First-principles data

Crystal; Case; Method; Remark; In 1s binding energy shift in the initial-state approximation, relative to the In mean in the pristine film [eV]; Initial-state indium 1s core-electron binding energy minus that of the same atom without the defect [eV]
amorphous In-Zn oxide (In:Zn = 5:1); "In atom (bonded to 5 O; to 6 O without the defect; 3.01 Å from the defect) at an O vacancy (charge 0; the missing O was bonded to 2 In and 1 Zn; nearest metals Zn at 1.7 Å, In at 2.1 Å, In at 2.5 Å, Zn at 2.7 Å and In at 3.0 Å)"; r2SCAN; "not checked against measurements; a learned potential made the glass; it may ionize in a larger cell; with the core hole its sign may differ"; 0.01; 0.19